- GdBGeO5 (P3_1): PBE+U lattice constant a 6.907 Å, lattice constant c 6.793 Å